Compound; Method; Remark; Result
a-Al2O3/crystalline Nb3Sc interface, with 4.5 O/nm² at the interface; r2SCAN meta-GGA; a learned potential made the glass; "vacuum work function of the electrode cleaved from the insulator 3.400 eV; work of adhesion Wad for rigid separation 2.342 J/m2"
a-ZrO2/Co3V interface; r2SCAN meta-GGA; a learned potential made the glass; "vacuum work function of the electrode cleaved from the insulator 4.200 eV; work of adhesion Wad for rigid separation 2.364 J/m2"
a-ZrO2/crystalline Zr3TiN4 interface; r2SCAN meta-GGA; a learned potential made the glass; "vacuum work function of the electrode cleaved from the insulator 2.401 eV; work of adhesion Wad for rigid separation 2.497 J/m2"
a-ZrO2/Cd3Pd interface; r2SCAN meta-GGA; a learned potential made the glass; "vacuum work function of the electrode cleaved from the insulator 3.876 eV; work of adhesion Wad for rigid separation 0.639 J/m2"
Ti3Ir on amorphous ZrO2; r2SCAN meta-GGA; a learned potential made the glass; "vacuum work function of the electrode cleaved from the insulator 3.607 eV; work of adhesion Wad for rigid separation 4.511 J/m2"
a-Al2O3/largely disordered Ti3Ni interface, with 7 O/nm² at the interface; r2SCAN meta-GGA; a learned potential made the glass; vacuum work function of the electrode cleaved from the insulator 3.546 eV
a-Al2O3/crystalline Rh3Zr interface, with 2 O/nm² at the interface; r2SCAN meta-GGA; a learned potential made the glass; "vacuum work function of the electrode cleaved from the insulator 4.331 eV; work of adhesion Wad for rigid separation 2.742 J/m2"
a-HfSiO4/W3Cr interface; r2SCAN meta-GGA; a learned potential made the glass; "vacuum work function of the electrode cleaved from the insulator 4.146 eV; work of adhesion Wad for rigid separation 1.927 J/m2"
MoOs on amorphous ZrO2; r2SCAN meta-GGA; a learned potential made the glass; "vacuum work function of the electrode cleaved from the insulator 4.202 eV; work of adhesion Wad for rigid separation 2.829 J/m2"
a-Al2O3/Au3Zr interface; r2SCAN meta-GGA; a learned potential made the glass; "vacuum work function of the electrode cleaved from the insulator 4.197 eV; work of adhesion Wad for rigid separation 1.490 J/m2"
a-HfO2/crystalline TaWC2 interface, with 2 O/nm² at the interface; r2SCAN meta-GGA; a learned potential made the glass; "vacuum work function of the electrode cleaved from the insulator 5.600 eV; work of adhesion Wad for rigid separation 3.669 J/m2"
a-HfO2/PdTi interface; r2SCAN meta-GGA; a learned potential made the glass; "vacuum work function of the electrode cleaved from the insulator 3.747 eV; work of adhesion Wad for rigid separation 3.085 J/m2"